Simulation summary

BaAl2(P2O7)2 [P-1], interstitial H atom, in the growth that favours it most / r²SCAN with HSE06 band edges / formation energy for EF in the middle of the band gap 1.72 eV
In6MoO12 [R-3], C incorporated on the O sublattice, site 18f at 0.02 0.18 0.88 / r²SCAN with HSE06 band edges / 0–0 transition energy for hole capture starting from charge state +3 2.84 eV / relaxation energy for hole capture in charge state +3 1.01 eV / mean phonon energy of the q → q + 1 hole-capture transition with q = +3 72 meV / lower-bound estimate of the Huang–Rhys parameter S for hole trapping in charge state +3 14.1 / ΔEb (classical, nonradiative hole capture, q = +3) 0.83 eV / PL band maximum ħω_max for radiative capture of a VBM hole in charge state +3 1.83 eV
CaF2 [Pnma], Ca vacancy / r²SCAN with HSE06 band edges / emission FWHM at room temperature for electron capture in charge state -1 1.03 eV
LaCuTeS [P21/c], Cu monovacancy / r²SCAN with HSE06 band edges / (0/-) defect level above the top of the valence band 0.01 eV / (0/-) defect level below the bottom of the conduction band 1.05 eV
YVxCo1−xO3 (x = 0.75) [Pnma], random solid solution / r²SCAN+U / average first-neighbour V–O interatomic distance 1.99 Å / average first-neighbour Co–O interatomic distance 2.08 Å
MnPdGe [P-62m], neutral Mn monovacancy, Mn-rich / r2SCAN / defect formation energy 1.0 eV
NaTi5Se8 [C2/m], (20-1) surface, ending in half a plane of Na over Se / r2SCAN / work function 3.8 eV
(1 0 0) BaMg5Ag2 surface [Immm], terminated by BaMg5Ag2 over BaMg5Ag2 / r2SCAN / Δz of surface Mg (positive away from the slab center) -0.14 Å / Δz of surface Ba (positive away from the slab center) 0.09 Å / Δz of surface Ag (positive away from the slab center) -0.15 Å
Cu2HfTe2Se [C2/m], N incorporated on the Te sublattice, site 4i at 0.42 0 0.63, in the growth that favours it most / r²SCAN with HSE06 band edges / formation energy for EF in the middle of the band gap 2.57 eV
AgPb4O4Cl [P4/n] / r²SCAN+rVV10 / computed minimum direct band gap with spin-orbit coupling 2.77 eV
SrCa3Te4 [Cmmm], Li on Sr's site, in the growth that favours it most / r²SCAN+rVV10 with HSE06 band edges (remark: further charges may be stable) / defect formation energy at the valence band maximum (q = 0) 1.05 eV / defect formation energy at the valence band maximum (q = -1) 1.21 eV
YCuW2O8 [P-1], Zr incorporated on the Y sublattice / HSE06 (remark: further charges may be stable) / (+/0) defect level above the top of the valence band 1.67 eV / (+/0) defect level below the bottom of the conduction band 0.69 eV